Computed values

1. the aqueous cleavage of the Si-O bond of Si(OH)3-OH by HF2⁻, 1 further explicit water, etchant at 1 mol/L, associative path: ωB97M-V/C-PCM//B3LYP-D4 (remark: this method missed its lab check; with so few waters the separated reactants lie too high, so the etchant seems too reactive) ΔG‡(25 °C, largest rise from reactants or any earlier minimum) 37.6 kJ/mol, log10(k_Eyring/s⁻¹) per bond at 25 °C with 1 mol/L etchant 6.2
2. water-induced Ge–Ge bond scission in the GeH(GeH3)(OH)-GeH3 cluster model of germanium in aqueous solution, 3 further explicit waters, in pure water, an alternative to the lowest path found, direct path with no adduct: LC-ωPBE-D3(BJ)/SMD//B3LYP-D4 (remark: this method missed its lab check; the vibrations don't confirm a saddle; ωB97M-V's barriers for Ge and SiGe are far above those from measured etch rates) ΔG‡(25 °C, largest rise from reactants or any earlier minimum) 155.8 kJ/mol